Calculated properties

alpha-Ta2C [P-3m1]; PBE (remark: doubtful: it includes the strain energy of another functional's geometry); ΔEf -0.64 eV per atom [measured: formation enthalpy = -48.5 kcal/mol (298 K)]
1T-HfSe2 [P-3m1], freestanding sheet, 4L; PBE+D3(BJ); cleavage energy 0.48 J/m^2
monoclinic ScBN2(001) [C2/m], 9.9 Å thick; PBE; D(E) averaged from about 0.2 eV below to about 0.2 eV above EF 0.130 states/eV per atom
tetragonal PdPt(100) [P4/nmm], 8.2 Å thick; PET-OMAD-S (machine-learned potential); surface energy 2.05 J/m^2
trigonal GaAlNP(11-20) [P3m1], 3.5 Å thick; HSE06; theoretical energy gap 3.54 eV
monoclinic InAl3As4(010) [Cm], 8.2 Å thick; PET-OMAD-S (machine-learned potential); surface energy 0.63 J/m^2
rhombohedral ScInO3(0001) [R-3], 14.2 Å thick; RPBE; electron affinity χ 2.67 eV
Mg3ZnO4 [Pm-3m]; PBE; theoretical widest band gap in the vicinity of the Fermi level 2.156 eV; theoretical electronic gap between occupied and empty levels 2.156 eV
rhombohedral Bi2Se3 [R-3m], freestanding sheet, 2L; PBE+D3(BJ); cleavage energy 0.41 J/m^2
orthorhombic HfTi3S4O4 [Cmmm]; PBE; cell volume per atom 15.1 A^3/atom
rhombohedral Ga4P2AsSb [R3m], tellurium dopant on an arsenic site (Te_As), 1-in-4 replacement; PBEsol (remark: doubtful); substitution energy 0.78 eV
ZnWO4 [C2/c], sheet, 1 layer; LDA; electron affinity χ 4.27 eV
monoclinic Ti2Sn2MoSe10 [C2], freestanding sheet, 2L; r2SCAN+rVV10 (remark: doubtful: the cells may differ in a second way, such as a distortion that only some of them made, so their differences needn't come from the stated change); electron affinity χ 5.55 eV
NbAs2 [C2/m], (110) surface, 12.4 Å film; PBEsol; workfunction 4.96 eV
vacancy-ordered double perovskite Cs2SnCl6 [Fm-3m], (110) surface, 7.3 Å film; PBEsol; mean nearest-neighbour (NN) spacing 2.679 Å; slab thickness d between the centres of the outermost atoms 6.931 Å; closest atom–atom distance 2.419 Å
hexagonal LaTiAl4 [P6/mmm]; PET-OMAD-S (machine-learned potential); cell volume per atom 19.7 A^3/atom